ZrRuIrSi2 (I-4m2)
functional: LAK
formation energy: -1.0 eV atom⁻¹

wurtzite indium nitride, -4.5% equibiaxial strain in (10-10)
functional: r2SCAN meta-GGA
elastic strain energy: 45.81 meV atom⁻¹
average in-plane stress (tensile positive): -10.26 GPa

Au₂InAlS₂Se₂ (C2, no. 5)
functional: PET-OMat-S (machine-learned potential)
compression modulus: 27 GPa

HfZrTi₂Ni₄Ge₄ (Pm, no. 6)
functional: PET-MAD-S 1.6 (machine-learned potential)
frequency of the lowest Γ-point optical mode (negative values denote imaginary frequencies): 108.6 cm⁻¹

CdZnO2 (P63/mmc)
functional: r2SCAN meta-GGA
ρ: 5.752 g/cc
mean nearest-neighbour (NN) spacing: 1.889 Å
unit cell dimension a: 3.466 Å
lattice constant c: 11.64 Å
mean bond length between the Zn site and its 2 nearest neighbours: 1.747 Å

Cd₂Si₂PSbAs₂ (C2, no. 5)
functional: r2SCAN+SOC
mean atomic volume: 25 A^3/atom

AlPO₃Se (P1, no. 1)
functional: vdW-DF3-opt2
mean atomic volume: 18 A^3/atom

Ag₂CdSiSeTe₃ (Cm, no. 8), -2.4% equibiaxial strain in (100)
functional: HSE06 hybrid DFT
remark: without LO-TO splitting
top zone-centre optical mode: 399 cm⁻¹

KCaSb (P4/nmm, no. 129)
functional: r2SCAN0
onset of the high-absorption region (α ≥ 10/μm): 3.508 eV
reflectance (589 nm): 17.21 %
index of refraction n for 589 nm light: 2.418
extinction coefficient at 589 nm: 0.000
index of refraction n for 193 nm light: 1.252
extinction coefficient at 193 nm: 1.564

ordered Ta₀.₅Nb₀.₅W (F-43m, no. 216), constrained to the TaW₂Mo lattice
functional: DFT (PBEsol)
remark: doubtful
Fermi velocity averaged over the Fermi surface: 7.443 10⁵ m/s

CdIn₂GeSb₄ (I-42m, no. 121)
functional: r2SCAN meta-GGA
arithmetic mean of the Voigt and Reuss shear moduli: 22.50 GPa
aggregate Young's modulus Y (VRH): 57.82 GPa
C11: 65.76 GPa
C12: 34.03 GPa
C13: 35.11 GPa
C33: 63.15 GPa

RhNi₂Al₃ (P4/mmm, no. 123)
functional: PET-OMat-S (machine-learned potential)
frequency of the lowest Γ-point optical mode (negative values denote imaginary frequencies): 122.8 cm⁻¹

MgCdSi₂As₄ (I-4, no. 82), uniaxially strained by +1.2% along [110]
functional: PBE0-1/3
calculated bandgap: 2.9 eV

Nb₄B₂SnTe (P-6m2, no. 187)
functional: SOGGA
formation energy: -0.5 eV atom⁻¹

Ca₄La₄IrRu (I4/mmm, no. 139)
functional: mBEEF
DOS near E_F (about ±0.2 eV): 0.804 states/eV per atom

SrBi₂ZrO₆ (R3, no. 146)
functional: DFT (PBEsol)
formation energy: -2.2 eV atom⁻¹

CrNi2 (Cmcm)
functional: SevenNet-0 (machine-learned potential)
mean atomic volume: 11 A^3/atom

WAu₂Ag (P4/mmm, no. 123)
functional: DFT (PBEsol)
formation energy: 0.2 eV atom⁻¹

La2GaTe (R-3m)
functional: r2SCAN meta-GGA
mean atomic volume: 33 A^3/atom

Cu2SnS2Se (Cmc21)
functional: PET-OMat-S (machine-learned potential)
remark: without LO-TO splitting
top zone-centre optical mode: 321 cm⁻¹

Mg₂Si₂PAs₃ (C2, no. 5)
functional: OFR2
calculated bandgap: 1.3 eV

V₂Ru₃Zn (P4/mmm, no. 123), uniaxially strained by -0.8% along [001]
functional: HSE06 hybrid DFT
mean atomic volume: 13 A^3/atom

Cs₂NaAuO (P4/mmm, no. 123)
functional: MACE-MPA-0 (machine-learned potential)
remark: without LO-TO splitting
top zone-centre optical mode: 431 cm⁻¹

KCaYF₆ (P-6, no. 174)
functional: r2SCAN meta-GGA
m_e*: 0.78 mₑ